DFT results

Q: What does HSE06-D3(BJ)//r²SCAN+rVV10 give for the etch step (*O)2Si(OH)2 + HCOOH(g) → (*O)Si(OCHO)(OH)2 + *OH (HCOOH breaking the Si-O back bond; once the site has reacted with 1 H2O) on SiO2(101) surface in the α-cristobalite phase with a silanol number of 4.9 OH/nm² (single silanols) (periodic slab with a lateral area of 1.63 nm²) (remark: r2SCAN+rVV10 missed its lab check on barriers)?
A: The activation barrier (from the adsorbed state) is 1.46 eV, the transition-state energy (relative to the separated reactants) is 0.61 eV and the reverse barrier is 0.55 eV.